Computed values

Formula, System, Theory, Remark, TS N···O distance (bond cleavage) [angstrom], "Magnitude of the imaginary vibrational wavenumber at the saddle point, slab kept rigid [cm-1]", Bader charge on the adsorbate in the transition state (net) [e], Zero-point energy correction to the forward activation energy [eV]
decomposition of chemisorbed NO into nitrogen and oxygen adatoms on Ir(111) pre-covered with 9.7 oxygen atoms per nm², cell cross-section 1.03 nm^2, rev-vdW-DF2, "the barrier may be too high, as the path starts above the reactants' lowest state; the layer rearranges into a higher form than its reference, and a lower one may exist; the search may have missed a lower arrangement of the layer", 2.09, 356, -0.98, -0.07